Compound, Symmetry, Case, Theory, Remark, Result
"germanium and cerium co-doped ZrO2, monoclinic P21/c polymorph, 3.12% and 3.12% of cation sites respectively", -, "zero external stress, random alloy modelled by one Zr30GeCeO64 SQS", DFT (PBEsol), not checked against measurements, shortest edge of the pseudocubic cell 5.137 Å; middle edge of the pseudocubic cell 5.189 Å; longest edge of the pseudocubic cell 5.330 Å
the aqueous oxidation of the Ge-Ge bond of Ge(OH)3-GeH3 (a cluster model of germanium) by H2O2 with HCl, -, "3 further explicit waters, etchant at 1 mol/L, its parts already together, a second alternative to the lowest path found, multistep oxidation", LC-ωPBE-D3(BJ)/SMD//B3LYP-D4, "this method missed its lab check; rough, as a constrained structure stands in for a saddle; ωB97M-V's barriers for Ge and SiGe are far above those from measured etch rates", Gibbs energy barrier at 25 °C (largest rise from the reactants or any minimum reached first) 177.5 kJ/mol
ordered In0.25Al0.75P, "P-43m, cubic", "Nb_Al, alloy with ordered site occupancies", HSE06 hybrid DFT, -, emission width at 300 K (electron capture at charge +1) 0.24 eV
polar Pca2₁ HfO2 with cation-site fractions of 6.25% Ca and 12.5% Nb, -, "cell and ions relaxed to zero stress, single Hf26Nb4Ca2O64 SQS cell, single-domain state, 1 along the long axis, 3 along P measured from the fluorite phase", DFT-LDA, not checked against measurements; linear only in small strains, "piezoelectric constant d33 -1.7 pm/V; piezoelectric constant d31 -2.1 pm/V; piezoelectric constant d32 -2.1 pm/V; piezoelectric constant d15 -0.9 pm/V; piezoelectric constant d24 10.9 pm/V; piezoelectric constant d33,f of a clamped film (along c) -3.08 pm/V"
Si-rich a-SiN:H with 13 at.% H (Si52N56H16 model), -, "reaction Si-Si + NH3 → Si-NH2 + H-Si of one molecule with one Si-Si bond, at one 2.37 Å bond picked for a low product, with the attacked Si bonded to 3 N and 1 Si, and the leaving Si to 3 N and 1 Si at angles of 98°, 98° and 117° to the bond, at the transition state", r2SCAN+rVV10, the glass is a bond-switching model; other bonds change too, Bader charge of the attacked Si 2.63 e; Bader charge of the leaving Si 2.37 e; Bader charge of the molecule's N -1.40 e; Bader charge of the transferred H -0.10 e
C, "Fd-3m, cubic", "In_C, charge state +1, S = 1, approximately C_3v symmetry", r2SCAN on HSE06 geometries, -, net spin on all the C atoms 1.87 electrons; net spin on all the In atoms 0.13 electrons
rutile GeO2, "P42/mnm, tetragonal", "Mn_Ge, μ_tot(q = 0) = 3 μB, μ_tot(q = -1) = 4 μB", HISS + one-dimensional multiphonon theory with HSE06 coupling, "such values missed their lab check badly, and real capture can be far faster", direct multiphonon capture cross-section at 300 K (electron capture at charge 0) 1.5e-17 cm²
ZrSi2, "Cmcm, orthorhombic", "C49 structure with c < a < b, shearing of (100) planes toward [001], other stresses fully relaxed", r2SCAN meta-GGA, past the first instability in r2SCAN, distance between the Si-Si neighbours that the load stretches most (at 14% shear strain) 2.825 Å; distance between the Si-Si neighbours that the load stretches most (at 17.5% shear strain) 2.896 Å; distance between the Si-Si neighbours that the load stretches most (at 21% shear strain) 2.972 Å; distance between the Si-Si neighbours that the load stretches most (at 24.5% shear strain) 3.051 Å; distance between the Si-Si neighbours that the load stretches most (at 28% shear strain) 3.133 Å